compound, symmetry, case, method, remark, result
SnPbO2, P4mm, "+3.6% biaxial strain in (001), no Poisson relaxation", rev-vdW-DF2, -, mean distance to the nearest neighbour 2.300 Å; shortest distance from Pb to its first shell of neighbours 2.388 Å; longest distance from Pb to its first shell of neighbours 2.388 Å
AlB5N6, Cm, +2.4% biaxial strain in the (001) plane, DFT (LDA), -, "energy relative to the unstrained cell 18.98 meV/atom; mean in-plane stress, positive in tension 19.09 GPa"
GeScInSe4, I-4m2, -, DFT-PBE, doubtful: it includes the strain energy of another functional's geometry, formation energy -0.73 eV/atom
α-Ti, P63/mmc, at 8 GPa, DFT-PBEsol, -, change in volume -5.886 %
In4Ga2P3As3, Cm, -, DFT-PBEsol, -, lattice constant a 18.05 Å; lattice constant b 4.114 Å; lattice constant c 8.264 Å; density 5.096 g/cm³; mean distance to the nearest neighbour 2.490 Å; β of the conventional cell 103.2 °
Sn3Pb4S5Se2, R3m, -, PET-MAD-S 1.6 (machine-learned potential), -, lowest optical phonon at the zone centre (negative if imaginary) -29.02 cm⁻¹
rhombohedral perovskite CsGeI3, -, "+1% biaxial strain in (11-20), no Poisson relaxation", DFT-PBEsol, doubtful, mean electronic relative permittivity 7.467; long-wavelength refractive index (mean over directions) 2.733
L12 In3Sc, -, -2% (001) biaxial strain, PET-MAD-S 1.6 (machine-learned potential), -, "energy relative to the unstrained cell 5.105 meV/atom; mean in-plane stress, positive in tension -1.886 GPa"
ordered Sn0.5Si0.5O2, Cmmm, -3% (001) biaxial strain, DFT (LDA), -, "energy relative to the unstrained cell 26.36 meV/atom; mean in-plane stress, positive in tension -15.11 GPa"
ordered Cd0.25Zn0.75Te, Amm2, uniaxial [001] strain of +0.8%, bond-order (force field), -, volume 29.0 Å³/atom
NiPdPt2Si4, Pm, -1.5% (010) biaxial strain, DFT (LDA), -, longest distance from Pt to its first shell of neighbours 2.830 Å; strain normal to the (010) plane 1.708 %
WAgO3, Pm-3m, -, MACE-MPA-0 (machine-learned potential), -, shear modulus (Hill average) 64.46 GPa; Young's modulus (Hill average) 171.9 GPa; elastic constant C11 285.0 GPa; elastic constant C12 115.0 GPa; elastic constant C44 53.50 GPa; Poisson's ratio (Hill average) 0.333
CsICl2, R-3m, -, PBE0@PBE, -, calculated band gap 4.06 eV
MgSb2O5, Cmcm, -, PW91, -, volume 15.0 Å³/atom
D022 Al3Ta, I4/mmm, -, DFT (LDA), -, density of states within about 0.2 eV of the Fermi level 0.165 states/eV per atom; mean Fermi velocity 3.428 10⁵ m/s; shear modulus (Hill average) 116.5 GPa; Young's modulus (Hill average) 275.9 GPa; elastic constant C11 275.9 GPa; elastic constant C12 107.1 GPa
TaScO4, P-4m2, with the lattice vectors of YTaO4, DFT (LDA), -, calculated smallest direct gap 2.812 eV